DFT results

Within RPBE//rev-vdW-DF2, the reaction Ru(C6H6)(chd)* → Ru(chd)* + C6H6* on Ru(0001) precovered with 7.5 CO per nm² (1.59 nm² cell, chd: 1,3-cyclohexadiene) (remark: the path may rise further; any barrier to entering the layer is left out; only an estimate, as no saddle converged) is found to have an energy of the transition state relative to the gas-phase reactant of 2.40 eV.